{"compound": "Sc3RuGa2Al3", "space_group": "P31m", "method": "hybrid DFT (HSE06)", "density of states within about 0.4 eV of the Fermi level [states/eV per atom]": 0.406}
{"compound": "Ba4Sn3TeS12", "space_group": "Pm, monoclinic", "method": "hybrid DFT (HSE06)", "median energy of the optical transitions [eV]": 5.750}
{"compound": "Cs2CrF6(110) surface", "space_group": "Fm-3m, cubic", "system": "6.3 Å film", "method": "hybrid DFT (HSE06)", "theoretical band gap [eV]": 3.2}
{"compound": "Sc5Ga3N8", "space_group": "P2/m, monoclinic", "system": "In replacing Ga (site 2 of 2), 1 in 6", "method": "DFT (r2SCAN)", "lattice constant a [Å]": 5.401, "lattice constant b [Å]": 6.282, "lattice constant c [Å]": 5.458, "mean distance from the doped site to its 6 nearest neighbours [Å]": 2.260, "change in volume per atom [%]": 2.042}
{"compound": "CaCu11Si", "space_group": "P-1, triclinic", "system": "neutral H at an interstitial site, 26-atom cell", "method": "DFT (r2SCAN)", "density of states within about 0.4 eV of the Fermi level [states/eV per atom]": 0.298}
{"compound": "Ni2AlP(010) surface", "space_group": "P21/c, monoclinic", "system": "5.4 Å film", "method": "r2SCAN+rVV10", "work function [eV]": 5.0}
{"compound": "Bi2O2Te", "space_group": "I4/mmm", "system": "As substituting for Te, 1 in 5", "method": "DFT (PBEsol)", "density of states within about 0.4 eV of the Fermi level [states/eV per atom]": 0.180}
{"compound": "Mn2Pt9Pd", "space_group": "P4/mmm, tetragonal", "method": "BEEF-vdW", "density of states within about 0.4 eV of the Fermi level [states/eV per atom]": 1.037, "spin polarisation near the Fermi level [%]": 13.55, "largest spin moment on one atom [μB]": 3.837}
{"compound": "TiFe2Ga(110) surface", "space_group": "Fm-3m, cubic", "system": "6.1 Å film", "method": "DFT (r2SCAN)", "surface energy [J/m2]": 1.9}
{"compound": "MgSbSe3", "space_group": "R-3, rhombohedral", "method": "SCAN+rVV10", "remark": "doubtful: it includes the strain energy of another functional's geometry", "formation energy [eV/atom]": -0.5}
{"compound": "KLaS2", "space_group": "R-3m, rhombohedral", "system": "Ti replacing La, 1 in 7", "method": "r2SCAN+rVV10", "substitution energy [eV]": 3.2}
{"compound": "Ni2AuZn(100) surface", "space_group": "Pmmn, orthorhombic", "system": "10.6 Å film", "method": "DFT-LDA", "remark": "doubtful", "work function [eV]": 5.1}